Computed values

crystal & symmetry & case & method & remark & ΔE_sub [eV] \\
\hline
AlWTi2 & Fm-3m & Nb_Ti center, 1 in 16 & optB88-vdW & doubtful: it includes the strain energy of another functional's geometry & 0.30 \\